Calculated properties

At the r²SCAN level, triclinic VRu2B in P-1 shows a density of 9.59 g/cm³, an energy above competing phases of 99 meV/atom, a cohesive energy of 6.22 eV/atom and a states at Fermi level of 0.59 per eV per atom. At the r2SCAN+rVV10 level, orthorhombic LaCo2As3 in Pbcm shows a density of 7.69 g/cm³, an energy above competing phases of 90 meV/atom, a cohesive energy of 4.57 eV/atom and a states at Fermi level of 0.52 per eV per atom.